Simulation summary

When a Mo atom (in C5MoO5; bonded to 5 C and O, and to 3 Ni of the surface) of reacted Mo(CO)6 (split into C5MoO5 (on Ni) and CO (on Ni)) on bare Ni(111) slab (coverage 1.20 per nm²) is calculated with RPBE ΔSCF on r2SCAN+rVV10 geometries (remark: not checked against measurements; other products may be lower; less sure for a transition metal in a compound), the core-level Mo 3d5/2 binding-energy shift (relative to Mo bonded to 6 C in gaseous hexacarbonylmolybdenum, after adding the adsorbate-free surface's work function) is -2.15 eV. We ran PBEsol ΔSCF on r2SCAN+rVV10 geometries on a Mo atom (bonded to O and 4 Cl, and to Si and Co of the surface) of intact adsorbed MoOCl4 on bare CoSi2(111), ending in a Si-Co-Si trilayer (coverage 0.91 per nm²) (remark: not checked against measurements; partly dissociated, with a bond stretched by over 18%; at best metastable, as a reacted form is lower; about the mean of a spin-split line; less sure for a transition metal in a compound) and found that its core-level Mo 3d5/2 binding-energy shift (relative to Mo bonded to O and 4 Cl in gaseous MoOCl4, after adding the adsorbate-free surface's work function) is -5.93 eV. We ran r2SCAN ΔSCF on r2SCAN+rVV10 geometries on a Mo atom (bonded to O and 4 Cl, and to O of the surface) of intact adsorbed MoOCl4 on pristine (-111) facet of m-ZrO2 (coverage 0.75 per nm²) (remark: not checked against measurements; partly dissociated, with a bond stretched by over 18%; less sure, as electrons probably drifted into a level that the hole pulls down; less sure for a transition metal in a compound) and found that its core-level Mo 3d5/2 binding-energy shift (relative to Mo bonded to O and 4 Cl in gaseous MoOCl4) is -2.34 eV and its final-state (screening) part of the Mo 3d5/2 shift (relative to Mo bonded to O and 4 Cl in gaseous MoOCl4) is -1.46 eV. When a Mo atom (bonded to 5 Cl, and to N and 2 Ta of the surface) of intact adsorbed MoCl5 on structurally distorted (100)-oriented cubic TaN with a bare surface (coverage 0.65 per nm²) is calculated with PBEsol ΔSCF on r2SCAN+rVV10 geometries (remark: not checked against measurements; the thin slab distorts; the surface is metastable, as it has a lower form; may be in another magnetic state; the slab is probably too thin, so it may be 0.4 eV off; less sure for a transition metal in a compound), the core-level Mo 3d5/2 binding-energy shift (relative to Mo bonded to 6 C in gaseous hexacarbonylmolybdenum, after adding the adsorbate-free surface's work function) is -2.98 eV. When a Mo atom (in F4Mo; bonded to 4 F, and to 2 O of the surface) of reacted MoF6 (split into F4Mo (on Hf and O) and 2 × F (on Hf)) on pristine (001) facet of m-HfO2 (coverage 0.95 per nm²) is calculated with r2SCAN ΔSCF on r2SCAN+rVV10 geometries (remark: not checked against measurements; the surface is metastable, as it has a lower form; other products may be lower; less sure, as electrons probably drifted into a level that the hole pulls down; less sure for a transition metal in a compound), the core-level Mo 3d5/2 binding-energy shift (relative to Mo bonded to 6 F in gaseous MoF6) is -3.61 eV and the final-state (screening) part of the Mo 3d5/2 shift (relative to Mo bonded to 6 F in gaseous MoF6) is -2.27 eV. We ran r2SCAN ΔSCF on r2SCAN+rVV10 geometries on a Mo atom (bonded to 5 Cl, and to 3 Rh of the surface) of intact adsorbed MoCl5 on bare Rh(111) (coverage 1.01 per nm²) (remark: not checked against measurements; includes a rearrangement of the slab; about the mean of a spin-split line; less sure for a transition metal in a compound) and found that its core-level Mo 3d5/2 binding-energy shift (relative to Mo bonded to 6 C in gaseous hexacarbonylmolybdenum, after adding the adsorbate-free surface's work function) is -0.95 eV, its initial-state part of the Mo 3d5/2 shift (relative to Mo bonded to 6 C in gaseous hexacarbonylmolybdenum, after adding the adsorbate-free surface's work function) is 2.16 eV and its final-state (screening) part of the Mo 3d5/2 shift (relative to Mo bonded to 6 C in gaseous hexacarbonylmolybdenum, after adding the adsorbate-free surface's work function) is -3.11 eV. We ran PBEsol ΔSCF on r2SCAN+rVV10 geometries on a Mo atom (bonded to 2 O and 2 Cl, and to O of the surface) of intact adsorbed MoO2Cl2 on C-type (bixbyite) In2O3(111) without adsorbates (coverage 0.56 per nm²) (remark: not checked against measurements; at best metastable, as a reacted form is lower; less sure, as electrons probably drifted into a level that the hole pulls down; less sure for a transition metal in a compound) and found that its core-level Mo 3d5/2 binding-energy shift (relative to Mo bonded to 2 O and 2 Cl in gaseous MoO2Cl2) is -2.02 eV. When a Mo atom (in C5MoO5; bonded to 5 C, and to 4 Cu of the surface) of reacted Mo(CO)6 (split into C5MoO5 (on Cu) and CO (on Cu)) on bare Cu(100) slab (coverage 0.99 per nm²) is calculated with PBEsol ΔSCF on r2SCAN+rVV10 geometries (remark: not checked against measurements; other products may be lower; less sure for a transition metal in a compound), the core-level Mo 3d5/2 binding-energy shift (relative to Mo bonded to 6 C in gaseous hexacarbonylmolybdenum, after adding the adsorbate-free surface's work function) is -2.19 eV.